Task: estimate the HSE06 result for Hf<sub>4</sub>Ru<sub>3</sub>Ir (100) [I4/mmm, No. 139] (6.8 Å thin film).
Answer: DOS near E<sub>F</sub> (about ±0.2 eV) 0.460 states/eV per atom